First-principles data

With DFT-HSE06, we obtain for the (001) surface of Ag2CuP4O12 in C2/c (ending in O over O and P, from the bulk band edges) an electron affinity of 5.4 eV. Calculations on the BaSrTeSe(213̄4) surface in No. 160 (BaSrTeSe-terminated, with BaSrTeSe beneath, from the bulk band edges) with DFT-HSE06 yield an electron affinity of 2.3 eV. With DFT-r2SCAN, we obtain for the Zn₂TeS(113̄) surface in No. 8 (Zn₂TeS-terminated, with Zn₂TeS beneath, from the bulk band edges) an electron affinity of 3.8 eV. Calculations on the (010) surface of MgZnSe2 in Pmn21 (ending in ZnSe over MgSe, from the bulk band edges) with r2SCAN+rVV10 yield an electron affinity of 4.0 eV. With r2SCAN+rVV10, we obtain for the SbSiTe₃(0001) surface in No. 148 (terminated by 3 Te, with Si beneath, from the bulk band edges) an electron affinity of 4.0 eV. With DFT-r2SCAN, we obtain for the SrCu₂(SeO₃)₂Cl₂(101) surface in No. 4 (Cl-terminated, with CuCl, SeO and SrO beneath, from the bulk band edges) an electron affinity of 5.9 eV. Calculations on the CaNbF₆(100) surface in No. 12 (F-terminated, with CaNbF₄ beneath, from the bulk band edges) with DFT-HSE06 yield an electron affinity of 3.5 eV. With DFT-r2SCAN, we obtain for the (010) surface of CaGaO(BO₃) in No. 37 (O-terminated, with Ca beneath, from the bulk band edges) an electron affinity of 1.8 eV. With DFT-HSE06, we obtain for the BiScTeO₆(101̄2) surface in No. 163 (O-terminated, with O and O beneath, from the bulk band edges) an electron affinity of 3.8 eV. With DFT-r2SCAN, we obtain for the CaAlSiO₄F(110) surface in No. 15 (Ca-terminated, with O beneath, from the bulk band edges) an electron affinity of -1.6 eV. Calculations on the orthorhombic lanthanum scandium oxide(001) surface in No. 62 (terminated by 2 O, with O beneath, from the bulk band edges) with DFT-HSE06 yield an electron affinity of 0.7 eV. With DFT-HSE06, we obtain for the (110) surface of AgCuS in Pnma (ending in Ag over Cu2S2, from the bulk band edges) an electron affinity of 4.4 eV. With DFT-HSE06, we obtain for the C₂₂H₁₈CuN₁₀O₁₄S₄(001) surface in No. 2 (terminated by H (out of COH), with a half layer of C, H (out of NH), NH, a half layer of C, N (out of ON), H, H (out of OH) and H beneath, from the bulk band edges) an electron affinity of 4.2 eV. With DFT-HSE06, we obtain for the loellingite iron diarsenide(101) surface (As-terminated, with Fe beneath, from the bulk band edges) an electron affinity of 3.8 eV. Calculations on the (10-12) surface of BiRuSbO6 in P-31c (ending in 2 O over 2 O and RuSb, from the bulk band edges) with DFT-HSE06 yield an electron affinity of 4.2 eV. Calculations on the BaSr₂O₃(101̄1) surface in No. 164 (terminated by a half layer of Ba, with O beneath, from the bulk band edges) with DFT-HSE06 yield an electron affinity of -0.2 eV. Calculations on the CaMnSn(001) surface in No. 129 (Ca-terminated, with Sn beneath, from the bulk band edges) with DFT-HSE06 yield an electron affinity of 2.3 eV. Calculations on the barium divanadate(001) surface in No. 2 (O-terminated, with BaO₃ beneath, from the bulk band edges) with DFT-r2SCAN yield an electron affinity of 2.5 eV. Calculations on the Mg₂Ni₃O₈(100) surface in No. 12 (Mg-terminated, with 4 O beneath, from the bulk band edges) with r2SCAN+U yield an electron affinity of 7.7 eV. With DFT-HSE06, we obtain for the CdAsP(001) surface in No. 24 (P-terminated, with 2 Cd beneath, from the bulk band edges) an electron affinity of 4.4 eV. With DFT-r2SCAN, we obtain for the (110) surface of HfOS in P213 (ending in S over HfOS, from the bulk band edges) an electron affinity of 3.5 eV. With DFT-HSE06, we obtain for the Ba₂BiAlS₅(010) surface in No. 36 (S-terminated, with S beneath, from the bulk band edges) an electron affinity of 3.9 eV. With DFT-r2SCAN, we obtain for the Y₂P₄O₁₃(010) surface in No. 20 (terminated by 2 O, with P₂O₂ beneath, from the bulk band edges) an electron affinity of 2.4 eV. Calculations on the Bi₂GeS₄(100) surface in No. 62 (S-terminated, with Ge beneath, from the bulk band edges) with DFT-HSE06 yield an electron affinity of 4.4 eV. Calculations on the (001) surface of Ba3Si2As4 in C2/c (ending in Si over As, from the bulk band edges) with r2SCAN+rVV10 yield an electron affinity of 2.9 eV. Calculations on the Sr₄As₂Te(100) surface in No. 227 (terminated by a half layer of Te, with 2 Sr beneath, from the bulk band edges) with r2SCAN+rVV10 yield an electron affinity of 2.5 eV. With DFT-r2SCAN, we obtain for the calcium zirconium trioxide(101̄4) surface in No. 167 (O-terminated, with CaZrO beneath, from the bulk band edges) an electron affinity of 2.0 eV. Calculations on the K₃SbSe₃(110) surface in No. 198 (Se-terminated, with K beneath, from the bulk band edges) with r2SCAN+rVV10 yield an electron affinity of 2.5 eV. With r2SCAN+rVV10, we obtain for the Ge₄Se₃S(001) surface in No. 2 (terminated by 2 Ge, with SeS beneath, from the bulk band edges) an electron affinity of 3.8 eV. With DFT-r2SCAN, we obtain for the hexagonal perovskite Ba₅Nb₄O₁₅(011̄1) surface (O-terminated, with Ba beneath, from the bulk band edges) an electron affinity of 0.6 eV. With DFT-HSE06, we obtain for the BiV₃O₉(010) surface in No. 20 (terminated by 2 O, with 2 V beneath, from the bulk band edges) an electron affinity of 5.8 eV. Calculations on the (013) surface of Ag2MgGaF7 in Imma (ending in 2 F over F and Ag3Ga, from the bulk band edges) with DFT-HSE06 yield an electron affinity of 3.9 eV.